Simulation summary

Compound  System  Functional  Remark  In 1s binding energy shift in the initial-state approximation, relative to the In mean in the pristine film [eV]  In 1s binding energy shift in the initial-state approximation, relative to the same atom without the defect [eV]
low-density amorphous structure of InGaZnO4 at 4.75 grams per cubic centimetre  In atom (bonded to 5 O; to 6 O without the defect; 2.72 Å from the defect) at an O vacancy holding one H (charge +1; as H on metal; the missing O was bonded to 2 In and 1 Ga; nearest metals Ga at 1.8 Å, In at 2.3 Å, In at 2.7 Å, Zn at 3.2 Å and In at 3.5 Å)  DFT-r2SCAN  not checked against measurements; a learned potential made the glass; without the cell's charged background, about 0.2 eV higher per unit of positive charge; with the core hole its sign may differ  0.16  0.34